DFT results

Crystal & Case & Functional & Remark & Result \\
\hline
W(110)/SnSe monolayer contact & - & r²SCAN+rVV10 with HSE06 band edges & the sheet didn't stay whole; this method failed a lab check: a barrier's change between two contacts, against spectra & Schottky barrier height for electrons 0.84 eV; Schottky barrier height for holes 0.706 eV \\
rhombohedral MoB$_2$(10$\bar{1}$4) deposited on trigonal SrZn$_2$As$_2$(10$\bar{1}$1) & - & r²SCAN+rVV10 with HSE06 band edges & this method failed a lab check: a barrier's change between two metals on one substrate & Schottky barrier height for electrons 0.63 eV; Schottky barrier height for holes 0.46 eV \\
D022 NbGa$_3$(001) deposited on α-Bi$_2$Ti$_4$O$_{11}$(100) & - & r²SCAN+rVV10 with HSE06 band edges & this method failed a lab check: a barrier's change between two metals on one substrate & Schottky barrier height for electrons 0.43 eV; Schottky barrier height for holes 3.13 eV \\
tetragonal CoPt(100) deposited on rhombohedral KYS$_2$(10$\bar{1}$1) & - & r²SCAN+rVV10 with HSE06 band edges & this method failed a lab check: a barrier's change between two metals on one substrate & Schottky barrier height for electrons 1.51 eV; Schottky barrier height for holes 1.74 eV \\
Ti(0001) coating on ThO$_2$(111) & - & r²SCAN+rVV10 with HSE06 band edges & - & Schottky barrier height for electrons 1.68 eV \\
Fm-3m TaN(100) on Pca21 ZrO2(100) & - & r²SCAN+rVV10 with HSE06 band edges & this method failed a lab check: a barrier's change between two metals on one substrate & Schottky barrier height for electrons 1.00 eV; Schottky barrier height for holes 4.50 eV \\
P4/nmm CuMnAs(100) on Imma SiB3(110) & - & r²SCAN+rVV10 with HSE06 band edges & this method failed a lab check: a barrier's change between two metals on one substrate & Schottky barrier height for electrons 1.15 eV; Schottky barrier height for holes 1.04 eV \\
orthorhombic Pd$_3$S(110) deposited on tetragonal AgInS$_2$(101) & - & r²SCAN+rVV10 with HSE06 band edges & this method failed a lab check: a barrier's change between two metals on one substrate & Schottky barrier height for electrons 0.46 eV; Schottky barrier height for holes 1.00 eV \\
film of TiCr$_2$ on SiGe(001) & - & r²SCAN with HSE06 band edges & this method failed its lab check & Schottky barrier height for electrons 0.63 eV; Schottky barrier height for holes 0.40 eV \\
ZrRu on 4H-SiC(0001) & - & r²SCAN with HSE06 band edges & this method failed its lab check & Schottky barrier height for electrons 1.85 eV; Schottky barrier height for holes 1.29 eV \\
film of Au$_2$Bi on Si(110) & - & r²SCAN with HSE06 band edges & this method failed its lab check & Schottky barrier height for electrons 0.78 eV; Schottky barrier height for holes 0.34 eV \\
cubic CoSi(110) deposited on monoclinic Lu$_2$WO$_6$(001) & - & r²SCAN+rVV10 with HSE06 band edges & this method failed a lab check: a barrier's change between two metals on one substrate & Schottky barrier height for electrons 0.87 eV; Schottky barrier height for holes 3.87 eV \\
Sb(01$\bar{1}$2)/α-In$_2$Se$_3$ monolayer (tetrahedral In down) contact & - & r²SCAN+rVV10 with HSE06 band edges & this method failed a lab check: a barrier's change between two contacts, against spectra & Schottky barrier height for electrons 0.369 eV; Schottky barrier height for holes 1.169 eV \\
film of Ca$_5$Au$_2$ on c-BN(110) & - & r²SCAN with HSE06 band edges & this method failed its lab check & Schottky barrier height for electrons 2.19 eV; Schottky barrier height for holes 3.59 eV \\
substitutional Bi on the Si site at the C54-TiSi$_2$(311)/Si(111) interface & incorporated dose: 1.3x10^14 at/cm2 & r2SCAN meta-GGA & an idealized interface; this method failed its lab check & electron SBH 0.18 eV; Schottky barrier height to p-type material, φ$_{Bp}$ 0.60 eV \\
Rh(111) on Ca-ended CaTiO3(010) (orthorhombic perovskite structure) & - & r²SCAN+rVV10 with HSE06 band edges & - & Schottky barrier height for electrons 1.36 eV \\
L12 HfIr$_3$(100) deposited on rhombohedral Ba$_2$NF(10$\bar{1}$4) & - & r²SCAN+rVV10 with HSE06 band edges & this method failed a lab check: a barrier's change between two metals on one substrate & Schottky barrier height for electrons 0.57 eV; Schottky barrier height for holes 1.27 eV \\
film of Zr$_2$Ga on InAlAs$_2$(001) & - & r²SCAN with HSE06 band edges & this method failed its lab check & Schottky barrier height for electrons 0.55 eV; Schottky barrier height for holes 0.81 eV \\
film of Rh on CdTe(001) & - & r²SCAN with HSE06 band edges & this method failed a lab check: a barrier's change between two contacts on one III–V crystal; this method failed a lab check: a barrier's change between two nitrides or other such compounds on Si or Ge & Schottky barrier height for electrons 0.38 eV; Schottky barrier height for holes 0.86 eV \\
film of TiCu on Si(001) & - & r²SCAN with HSE06 band edges & this method failed its lab check & Schottky barrier height for electrons 0.27 eV; Schottky barrier height for holes 0.85 eV \\
amorphous Y0.8Si0.2O1.16N0.29 on 4H-SiC & - & r²SCAN with hybrid band edges & a learned potential made the glass; this method failed a lab check: barrier for electrons & ΔE$_c$ (Y$_{0.8}$Si$_{0.2}$O$_{1.16}$N$_{0.29}$ relative to 4H-SiC) 0.496 eV \\
film of Mo$_3$Si on Si(001), with interfacial Be & - & r²SCAN with HSE06 band edges & this method failed its lab check & Schottky barrier height for electrons 0.48 eV; Schottky barrier height for holes 0.64 eV \\
MAX-phase Ti$_2$AlN(0001) deposited on SiO$_2$(001) (P4$_1$2$_1$2) & - & r²SCAN+rVV10 with HSE06 band edges & this method failed a lab check: a barrier's change between two metals on one substrate & Schottky barrier height for electrons 2.61 eV; Schottky barrier height for holes 4.95 eV \\
Tb on InAlP2(110) & - & r²SCAN with HSE06 band edges & this method failed a lab check: a barrier's change between two contacts on one III–V crystal; this method failed a lab check: a barrier's change between two nitrides or other such compounds on Si or Ge; 4f levels left out & Schottky barrier height for electrons 0.91 eV; Schottky barrier height for holes 1.33 eV \\